{"compound": "ordered Cs0.2Rb0.8F", "space_group": "C2/m", "method": "r2SCAN meta-GGA", "mass density [g/cm3]": 3.69, "formation energy ΔEcp relative to the most competing phases [meV/atom]": 44, "cohesive energy of the solid [eV/atom]": 3.63}
{"compound": "Zr-Nb-Tl compound Zr2NbTl", "space_group": "Fm-3m", "method": "DFT (PBE)", "mass density [g/cm3]": 9.27, "formation energy ΔEcp relative to the most competing phases [meV/atom]": 137, "cohesive energy of the solid [eV/atom]": 5.29, "DOS at EF [per eV per atom]": 1.00}
{"compound": "Sc-Rh-Al compound ScRh2Al", "space_group": "Fm-3m", "method": "r2SCAN meta-GGA", "mass density [g/cm3]": 7.80, "formation energy ΔEcp relative to the most competing phases [meV/atom]": -24, "cohesive energy of the solid [eV/atom]": 5.79, "DOS at EF [per eV per atom]": 0.12}
{"compound": "CeCr2B6", "space_group": "Immm", "system": "no spin", "method": "DFT (PBE)", "mass density [g/cm3]": 6.15, "cohesive energy of the solid [eV/atom]": 6.19, "DOS at EF [per eV per atom]": 0.37}
{"compound": "thorium tin fluoride (ThSnF6)", "space_group": "P2", "method": "r2SCAN meta-GGA", "mass density [g/cm3]": 5.78, "cohesive energy of the solid [eV/atom]": 5.43}
{"compound": "strontium ruthenium boride (SrRu2B2)", "space_group": "Fddd", "method": "DFT (PBE)", "mass density [g/cm3]": 6.73, "formation energy ΔEcp relative to the most competing phases [meV/atom]": 42, "cohesive energy of the solid [eV/atom]": 5.80, "DOS at EF [per eV per atom]": 0.50}
{"compound": "Li2NiFeO4", "space_group": "P2/m", "method": "r2SCAN meta-GGA", "mass density [g/cm3]": 4.58, "cohesive energy of the solid [eV/atom]": 4.67, "DOS at EF [per eV per atom]": 0.31}
{"compound": "VP2O7", "space_group": "P21", "method": "r2SCAN+rVV10", "mass density [g/cm3]": 3.03, "formation energy ΔEcp relative to the most competing phases [meV/atom]": -9, "cohesive energy of the solid [eV/atom]": 5.66}
{"compound": "francium lithium chloride (FrLiCl2)", "space_group": "I-4m2", "method": "r2SCAN+rVV10", "mass density [g/cm3]": 4.45}
{"compound": "LiMnTe2", "space_group": "P-3m1", "method": "r2SCAN meta-GGA", "mass density [g/cm3]": 5.48, "formation energy ΔEcp relative to the most competing phases [meV/atom]": 36, "cohesive energy of the solid [eV/atom]": 3.05, "DOS at EF [per eV per atom]": 0.40}
{"compound": "lanthanum yttrium oxide (La3YO6)", "space_group": "P3m1", "method": "r2SCAN meta-GGA", "mass density [g/cm3]": 6.36, "formation energy ΔEcp relative to the most competing phases [meV/atom]": 38, "cohesive energy of the solid [eV/atom]": 6.98}
{"compound": "Co(OH)2", "space_group": "C2/m", "method": "r2SCAN+U", "mass density [g/cm3]": 3.82, "measured": "Co(OH)2 (β, C6 type, P-3m1): density 3.81 g/cm³"}
{"compound": "lithium iron nitride (Li5Fe2N4)", "space_group": "I222", "method": "r2SCAN meta-GGA", "mass density [g/cm3]": 3.19, "formation energy ΔEcp relative to the most competing phases [meV/atom]": 38, "cohesive energy of the solid [eV/atom]": 3.79}
{"compound": "CaH2B2O5", "space_group": "I-42m", "method": "r2SCAN meta-GGA", "mass density [g/cm3]": 2.55, "formation energy ΔEcp relative to the most competing phases [meV/atom]": 115, "cohesive energy of the solid [eV/atom]": 5.59}
{"compound": "EuCoO3", "space_group": "Pm-3m", "method": "DFT (PBE)", "mass density [g/cm3]": 7.88, "formation energy ΔEcp relative to the most competing phases [meV/atom]": 61, "cohesive energy of the solid [eV/atom]": 5.16, "DOS at EF [per eV per atom]": 1.52}
{"compound": "KNaLu2Te4", "space_group": "R-3m", "method": "r2SCAN+rVV10", "mass density [g/cm3]": 6.01, "formation energy ΔEcp relative to the most competing phases [meV/atom]": 1, "cohesive energy of the solid [eV/atom]": 4.19}